DFT results

A C atom (in C8H11O2Si; bonded to 3 H and O; one of 2 alike) of the adsorbed product of the step O-H* + SiPh(OMe)3 → O-SiPh(OMe)2* + MeOH on am-SiO<sub>2</sub> with a surface OH concentration of 4.1 per nm² (θ = 0.69 nm⁻²) was studied in r2SCAN ΔSCF on r2SCAN+rVV10 geometries (remark: its lab check passed, but had no case like this; one small patch, and a learned potential made the glass; the surface is metastable, as it has a lower form; the product may have lower forms), where its core-level C 1s binding energy (from the vacuum level of the adsorbate-free surface, calibrated to one measured line) equals 292.43 eV.

A C atom (bonded to 3 H and Si; one of 3 alike) of intact adsorbed SiMe3Cl on clean Si(100)-p(2×2) surface with asymmetric dimers (θ = 0.85 nm⁻²) was studied in PBEsol ΔSCF on r2SCAN+rVV10 geometries (remark: its lab check passed, but had no case like this; at best metastable, as a reacted form is lower), where its core-level C 1s binding energy (from the vacuum level of the adsorbate-free surface, calibrated to one measured line) equals 289.83 eV.

A C atom (bonded to O and 2 C, and to O of the surface) of intact adsorbed acetylacetone (enol) on bare monoclinic HfO2(-111) (coverage 0.76 per nm²) was studied in PBEsol ΔSCF on r2SCAN+rVV10 geometries (remark: its lab check passed, but had no case like this; at best metastable, as a reacted form is lower), where its core-level C 1s binding energy (from the vacuum level of the adsorbate-free surface, calibrated to one measured line) equals 293.44 eV.

Within PBEsol ΔSCF on r2SCAN+rVV10 geometries, a C atom (in C5H7O2; bonded to O and 2 C, and to Ru of the surface) of the adsorbed product of the step Cu(acac)2 → Cu(acac)* + acac* on bare Ru(0001) slab (θ = 0.99 nm⁻²) (remark: its lab check passed, but had no case like this; the product may have lower forms) is found to have a core-level C 1s binding energy (from the Fermi level, calibrated to one measured line) of 286.04 eV.

A C atom (in C6H13S; bonded to 2 H and 2 C; C-C 1.52 Å; one of 3 alike) of reacted HexSH (split into C6H13S (on Mo) and H (on Mo)) on p(2×1)-O/Mo(110) (0.5 ML, threefold hollow) (θ = 0.89 nm⁻²) was studied in RPBE ΔSCF on r2SCAN+rVV10 geometries (remark: its lab check passed, but had no case like this; other products may be lower), where its core-level C 1s binding energy (from the Fermi level, calibrated to one measured line) equals 284.39 eV.

A C atom (in C8H11O2Si; bonded to 2 C and Si) of the adsorbed product of the step O-H* + SiPh(OMe)3 → O-SiPh(OMe)2* + MeOH on hydroxylated α-Al<sub>2</sub>O<sub>3</sub>(0001) surface with 15.3 bridging OH groups per nm² (θ = 0.73 nm⁻²) was studied in r2SCAN ΔSCF on r2SCAN+rVV10 geometries (remark: its lab check passed, but had no case like this; the product may have lower forms), where its core-level C 1s binding energy (from the vacuum level of the adsorbate-free surface, calibrated to one measured line) equals 288.79 eV.

A C atom (in C2H5O; bonded to 3 H and C) of reacted EtOH (split into C2H5O (on Zn) and H (on O)) on hydroxylated wurtzite ZnO(0001) (5.6 bridging OH/nm²) (θ = 0.92 nm⁻²) was studied in PBEsol ΔSCF on r2SCAN+rVV10 geometries (remark: the slab has an unscreened polarization field; the slab's own field lowers the top's lines by roughly 0.2 eV against the substrate's; other products may be lower), where its core-level C 1s binding energy (from the vacuum level of the adsorbate-free surface, calibrated to one measured line) equals 288.22 eV.